InS, sheet, on the lattice of InSe by DFT-PBEsol -> average nearest-neighbor distance ⟨d_NN⟩ 2.556 Å, distance between the outermost atomic planes 4.984 Å, average distance from the S site to its 3 nearest neighbors 2.556 Å